Computed values

[MACE-MPA-0+D3(BJ) (machine-learned potential)] Hf₂ZrSe₆ (space group C2/m, #12), two-dimensional crystal, N = 2 layers: cleaving energy = 0.46 J m⁻²
[DFT (LDA)] ordered GaTe₀.₅Se₀.₅ (space group P3m1, #156), two-dimensional crystal, N = 2 layers: cleaving energy = 0.16 J m⁻²
[PBE+D3(BJ)] CuI (space group P3m1, #156), two-dimensional crystal, N = 3 layers: cleaving energy = 0.34 J m⁻²
[PET-OMat-S+D3(BJ) (machine-learned potential)] 3R-MoSe₂ (space group R3m, #160), two-dimensional crystal, N = 2 layers: cleaving energy = 0.55 J m⁻²
[DFT (LDA)] SnGeSe4 (space group C2/m), sheet, 1 layer: cleaving energy = 0.32 J m⁻²
[SevenNet-0+D3(BJ) (machine-learned potential)] ordered HfSe₀.₇₅S₁.₂₅ (space group Cm, #8), two-dimensional crystal, N = 3 layers: cleaving energy = 0.44 J m⁻²
[PBE+D3(BJ)] AlCl₃ (space group C2/m, #12), two-dimensional crystal, N = 3 layers: cleaving energy = 0.19 J m⁻²
[PBE+D3(BJ)] BiSbS3 (space group R3m), sheet, 3 layers: cleaving energy = 0.36 J m⁻²